Within PBEsol, In₂ScAlN₄ (indium scandium aluminum nitride) (space group R3m, rhombohedral) ((0001) biaxial strain, ε = +0.5%) is found to have a lattice parameter a of 3.179 angstrom, a c lattice constant of 30.85 angstrom, a mass density of 6.598 g/cm^3, an average nearest-neighbor distance of 2.216 angstrom, a min. Al–1NN distance of 2.132 angstrom and a distance from Al to its farthest first-shell neighbor of 2.153 angstrom.
Within PBE, Li6SiWTe8 (space group P-42m) (+1.6% biaxial strain in the (001) plane) is found to have a lattice parameter a of 6.778 angstrom, a c lattice constant of 13.07 angstrom, a mass density of 3.525 g/cm^3, an average nearest-neighbor distance of 2.640 angstrom, a min. Te–1NN distance of 2.550 angstrom and a distance from Te to its farthest first-shell neighbor of 2.869 angstrom.